DFT results

DFT-LDA gives P42/nmc tetragonal Hf0.5Zr0.5O2, Gd on 6.25% of cation sites, compensating O vacancies on 1.56% of O sites (stress-free, one quasi-random Hf15Zr15Gd2O63 cell) (remark: the same calculation in r2SCAN+rVV10 missed its lab check) an energy relative to the polar orthorhombic Pca2_1 phase of -0.8 meV per formula unit.

r2SCAN meta-GGA predicts that monoclinic (P21/c) HfO2 with In on 12.5% of the cation sites and Ta on 12.5% of the cation sites (stress-free, one quasi-random Hf24In4Ta4O64 cell) (remark: not checked against measurements) has an energy relative to the polar orthorhombic Pca2_1 phase of -47.6 meV per formula unit.

r2SCAN+rVV10 gives the antipolar Pbca phase of ZrO2 with 12.5% of the cations replaced by Y, another 6.25% by Si and 3.12% of the O atoms removed for charge compensation (stress-free, one quasi-random Zr26Y4Si2O62 cell) (remark: not checked against measurements) an energy relative to the polar orthorhombic Pca2_1 phase of 6.8 meV per formula unit.

DFT-LDA gives tetragonal (P42/nmc) Hf0.5Zr0.5O2 with Nd on 12.5% of the cation sites and compensating vacancies on 3.12% of the O sites (stress-free, one quasi-random Hf14Zr14Nd4O62 cell) (remark: the same calculation in r2SCAN+rVV10 missed its lab check) an energy relative to the polar orthorhombic Pca2_1 phase of -35.9 meV per formula unit.

HSE06 on r2SCAN+rVV10 geometries predicts that non-polar orthorhombic (Pbcn) HfO2 with Y on 6.25% of the cation sites, compensating vacancies on 1.56% of the O sites and uncompensated vacancies on 1.56% of the O sites (stress-free, one quasi-random Hf30Y2O62 cell) (remark: not checked against measurements; an electronic state is unsure) has an energy relative to the polar orthorhombic Pca2_1 phase of 29.1 meV per formula unit.

HSE06 on r2SCAN+rVV10 geometries gives Ga-substituted m-phase Hf0.5Zr0.5O2 (P21/c) with a Ga cation fraction of 12.5% and a compensating O-vacancy fraction of 3.12% (stress-free, one quasi-random Hf14Zr14Ga4O62 cell) (remark: not checked against measurements) an energy relative to the polar orthorhombic Pca2_1 phase of -60.0 meV per formula unit.

DFT-LDA gives Sn-doped tetragonal ZrO2 (P42/nmc) with 12.5% of the cation sites substituted (stress-free, one quasi-random Zr28Sn4O64 cell) (remark: the same calculation in r2SCAN+rVV10 missed its lab check) an energy relative to the polar orthorhombic Pca2_1 phase of 11.9 meV per formula unit.

r2SCAN meta-GGA predicts that ZrO2 in the tetragonal P42/nmc phase with 3.12% calcium and 6.25% tantalum substitution on the cation sublattice (stress-free, one quasi-random Zr29Ta2CaO64 cell) (remark: the same calculation in r2SCAN+rVV10 missed its lab check) has an energy relative to the polar orthorhombic Pca2_1 phase of 26.7 meV per formula unit.

r2SCAN meta-GGA gives Ni-substituted m-phase HfO2 (P21/c) with a Ni cation fraction of 3.12% and a compensating O-vacancy fraction of 1.56% (stress-free, one quasi-random Hf31NiO63 cell) (remark: not checked against measurements) an energy relative to the polar orthorhombic Pca2_1 phase of -55.2 meV per formula unit.

r2SCAN meta-GGA gives non-polar orthorhombic (Pbcn) HfO2 with Si on 6.25% of the cation sites, with the dopants filling adjacent cation planes in turn, normal to the polar phase's c axis (stress-free, Hf30Si2O64 cell) (remark: not checked against measurements) an energy relative to the polar orthorhombic Pca2_1 phase of 5.3 meV per formula unit.

r2SCAN+rVV10 gives monoclinic (P21/c) ZrO2 with Y on 3.12% of the cation sites and Ta on 3.12% of the cation sites (stress-free, one quasi-random Zr30YTaO64 cell) (remark: not checked against measurements) an energy relative to the polar orthorhombic Pca2_1 phase of -31.6 meV per formula unit.

r2SCAN+rVV10 gives B-substituted m-phase HfO2 (P21/c) with a B cation fraction of 12.5% and a compensating O-vacancy fraction of 3.12% (stress-free, one quasi-random Hf28B4O62 cell) (remark: not checked against measurements) an energy relative to the polar orthorhombic Pca2_1 phase of -61.4 meV per formula unit.